Computed values

1. a-SiO2 (4.1 OH/nm²), trimethoxy(phenyl)silane adsorbed, 1.45 nm² periodic slab, gas held at 10 Pa: transition-state theory on HSE06-D3(BJ)//r2SCAN+rVV10 (remark: not checked against measurements; one patch of a glass that a learned potential made; the slab has a lower form) common logarithm of the fraction of sites occupied by the intact molecule at equilibrium at 250 °C, disregarding reactions -1.2